First-principles data

With PBEsol, we obtain for Cd$_2$Te$_3$Zn in Cmc2$_1$, #36 ((010)-plane biaxial strain: +1%) a calculated E$_g$^dir of 0.737 eV.
Calculations on MoN$_2$W in P-3m1, #164 with PBEsol yield a mean density of states in a window of roughly ±0.2 eV centred on E$_F$ of 0.435 states/eV per atom and an average v$_F$ of 7.402 10⁵ m/s.
With TPSS, we obtain for Ge$_2$NiZn in P-3m1, #164 a calculated energy gap of 0.00 eV.
Calculations on CdMgSe$_2$ in R-3m, #166 with PBEsol yield a density ρ of 5.721 g/cc, a ⟨d$_{NN}$⟩ of 2.759 Å, an a-axis lattice constant of 3.928 Å, a c of 19.20 Å and a mean distance between the cadmium site and the 6 closest atoms of 2.809 Å.
Calculations on inverse Heusler Mn2CoAl in F-43m (+2.4% biaxial strain in the (001) plane) with MACE-MPA-0 (machine-learned potential) yield a min. optical phonon freq. at Γ (imag. as negative) of 160.6 1/cm.
With LDA, we obtain for wurtzite boron nitride (+3% uniaxial deformation along [0001], cell otherwise fixed) an effective mass of electrons of 0.42 m0.
With WC, we obtain for HfN$_3$TaTi in P3m1, #156 a mean density of states in a window of roughly ±0.2 eV centred on E$_F$ of 0.366 states/eV per atom.
With PET-OMAD-S (machine-learned potential), we obtain for calcium magnesium silicide in P4/nmm, #129 (in the BaMgSi lattice) a VRH shear modulus G of 20.66 GPa, an E$_{Hill}$ of 45.65 GPa, a c$_{11}$ of 59.81 GPa, a c$_{12}$ of -2.95 GPa, a c$_{13}$ of 8.03 GPa and a c$_{33}$ of 31.12 GPa.
Calculations on a sheet of SnS2 (+1.5% biaxial strain in its plane) with PBE (remark: without LO-TO splitting) yield a highest phonon wavenumber at q = 0 (without LO–TO splitting) of 335 1/cm.
With SCAN, we obtain for AsInPSb in Pmm2, #25 (remark: doubtful: it includes the strain energy of another functional's geometry) an E$_{form}$ of 0.00 eV per atom.
Calculations on LiO$_3$Sn in P4mm, #99 with PBEsol yield an E$_{form}$ of -1.33 eV per atom.
With LDA (VWN), we obtain for AgCu$_2$Sn in Fm-3m, #225 ((111)-plane biaxial strain: +4.5%) (remark: doubtful) an average v$_F$ of 10.14 10⁵ m/s.
With PBE+D3(BJ), we obtain for BrLiNV in P-6m2, #187 (at 4 gigapascals) a mean density of states in a window of roughly ±0.2 eV centred on E$_F$ of 0.439 states/eV per atom, a spin polarization near E$_F$ of -8.22 % and a maximum local spin moment of 0.782 μB.
Calculations on AuLiO in Fddd, #70 with r²SCAN yield a hole conductivity effective mass (directional harmonic mean) of 0.402 m0.
Calculations on CrO$_2$Pt in C2/m, #12 (+3% uniaxial deformation along [001]) with PBE yield a mean density of states in a window of roughly ±0.4 eV centred on E$_F$ of 0.222 states/eV per atom, a maximum local spin moment of 2.652 μB, a strain energy of 11.03 meV per atom and a σ$_{uniaxial}$ (tensile > 0) of 10.92 GPa.
Calculations on O$_8$RuTa$_2$Ti in P2/m, #10 with SevenNet-l3i5 (machine-learned potential) (remark: without LO-TO splitting) yield a highest phonon wavenumber at q = 0 (without LO–TO splitting) of 716 1/cm.
With r²SCAN, we obtain for Ge$_2$N$_4$Si in Cc, #9 (-3% uniaxial deformation along [010], cell otherwise fixed) (remark: without LO-TO splitting) a highest phonon wavenumber at q = 0 (without LO–TO splitting) of 948 1/cm.
Calculations on AlCdGd$_3$S$_7$ in P6$_3$, #173 with PBE+U yield a maximum local spin moment of 6.860 μB.
With PBEsol, we obtain for In$_2$NbNi$_9$ in P4/mmm, #123 an E$_{form}$ of -0.20 eV per atom.
Calculations on a two-dimensional (2D) nanosheet of HfS$_6$TaZr (in-plane ε$_{xx}$ = ε$_{yy}$ = +0.75%) with PBEsol yield a mean density of states in a window of roughly ±0.2 eV centred on E$_F$ of 0.346 states/eV per atom.
With PET-OMat-S (machine-learned potential), we obtain for Fe2CoPtB4 in Pm an E$_{form}$ of -0.22 eV per atom.
Calculations on bismuth scandate in R3c, #161 with PBEsol yield an E$_{form}$ of -2.43 eV per atom.
With PBEsol, we obtain for AsGa$_2$P in Cmm2, #35 an a-axis lattice constant of 7.845 Å, a unit cell dimension b of 15.69 Å, a c of 5.544 Å, a density ρ of 4.778 g/cc, a ⟨d$_{NN}$⟩ of 2.383 Å and a shortest As nearest-neighbour distance of 2.426 Å.
With PBEsol, we obtain for SnSi2O6 in C222 (+4.5% biaxial strain in the (001) plane) a strain energy of 17.55 meV per atom and an avg. in-plane stress (+ = tension) of 3.958 GPa.